Simulation summary

thermal ALD process Ni(CO)4 → SiH2Cl2 for NiSi on NiSi(010) with mixed Ni/Si termination, axes b < a < c, doses: 10 Pa for 2 s then 100 Pa for 10 s, with 5 s purges by a mean-field microkinetic model on RPBE//rev-vdW-DF2 (worse than guessing on published processes) (remark: this model missed its lab check; growth from the precursor alone may be false; the model has no sink for the precursor's carbon, so any that stays limits growth; saturation is unsure, as dense layers rebuild the surface; unlimited, CVD-like growth from an endless supply of gas) => net Ni growth per cycle (400 °C) 0.22 atoms/nm², net Si growth per cycle (400 °C) 0.22 atoms/nm²
three-step CpNi(allyl)/NH3/H2 thermal ALD process for Ni on a Ni(111) surface, doses: 10 Pa for 2 s then 100 Pa for 10 s then 100 Pa for 10 s, with 5 s purges by a mean-field microkinetic model on optB88-vdW//rev-vdW-DF2 (worse than guessing on published processes) (remark: this model missed its lab check; the model has no sink for the precursor's carbon, so any that stays limits growth; no growth of Ni, with solid C favoured; that may be false, as this functional puts deposition too far uphill) => net Ni growth per cycle (100 °C) 0.063 atoms/nm²
Ni2Si growth by thermal ALD from alternating pulses of Ni(PF3)4 (first) and SiH3N(CH3)2 (second) on a δ-Ni2Si(100) substrate with Ni termination (cell axes b < a < c), doses: 10 Pa for 2 s then 100 Pa for 10 s, with 5 s purges by a mean-field microkinetic model on r2SCAN+rVV10//rev-vdW-DF2 (worse than guessing on published processes) (remark: this model missed its lab check; growth from the precursor alone may be false; saturation is unsure, as dense layers rebuild the surface; unlimited, CVD-like growth from an endless supply of gas, off the film's composition, with solid C favoured; not yet steady) => net Ni growth per cycle (200 °C) 3.1 atoms/nm², net Si growth per cycle (200 °C) 6.2 atoms/nm², net Ni growth per cycle (300 °C) 2.0 atoms/nm², net Si growth per cycle (300 °C) 3.9 atoms/nm²